Computed values

According to optB88-vdW, the zirconium carbide Zr2C [P-3m1] has a mean density of states in a window of roughly ±0.2 eV centred on EF of 0.725 states/eV per atom. According to PBEsol, ZnCAs2 [R-3m] has a mean density of states in a window of roughly ±0.2 eV centred on EF of 0.436 states/eV per atom and a mean magnitude of the group velocity on the Fermi surface of 7.177 10⁵ m/s. According to LDA, the thorium arsenide Th3As4 [R-3m] has a mean density of states in a window of roughly ±0.2 eV centred on EF of 0.347 states/eV per atom. At the PBEsol level, the zirconium copper gallium carbide Zr4CuGaC2 [P-6m2] (with the lattice vectors of Ti4CuGaC2) shows a mean density of states in a window of roughly ±0.2 eV centred on EF of 0.466 states/eV per atom. According to TPSS, YScZnIn intermetallic [F-43m] (with the lattice vectors of YScAgIn) has a mean density of states in a window of roughly ±0.2 eV centred on EF of 0.785 states/eV per atom and a mean magnitude of the group velocity on the Fermi surface of 2.874 10⁵ m/s. At the AM05 level, the mercury tin bismuth antimonide HgSnBiSb [I212121] shows a mean density of states in a window of roughly ±0.2 eV centred on EF of 0.120 states/eV per atom. According to HISS+SOC, the barium silver zinc arsenide BaAgZnAs2 [I-4m2] (with the lattice vectors of BaCuZnAs2) has a mean density of states in a window of roughly ±0.2 eV centred on EF of 0.324 states/eV per atom. According to PBEsol, CeAu2Al intermetallic [Fm-3m] (remark: doubtful: the average over energy may be far from the value at the Fermi level itself, and can even change the other way) has a mean density of states in a window of roughly ±0.2 eV centred on EF of 1.455 states/eV per atom. At the optB86b-vdW level, the barium tantalum ruthenium arsenide BaTaRuAs2 [I-4m2] shows a mean density of states in a window of roughly ±0.2 eV centred on EF of 0.576 states/eV per atom. According to r2SCAN, Ti3Ru [Immm] (on the lattice of Zr3Ru) has a mean density of states in a window of roughly ±0.2 eV centred on EF of 1.170 states/eV per atom and a mean magnitude of the group velocity on the Fermi surface of 1.938 10⁵ m/s. According to r2SCAN, NiAgCu3 intermetallic [Imm2] (-3% isotropic strain within the (001) plane) has a mean density of states in a window of roughly ±0.2 eV centred on EF of 0.440 states/eV per atom. According to PBEsol, NbMo2Al [Ama2] has a mean density of states in a window of roughly ±0.2 eV centred on EF of 0.674 states/eV per atom, a Voigt–Reuss–Hill shear modulus of 112.6 GPa, a polycrystalline Young's modulus (Hill) of 287.8 GPa, a ν_VRH of 0.278, a longitudinal sound velocity vl (polycrystalline) of 6.636 km/s and a polycrystalline transverse sound velocity of 3.679 km/s.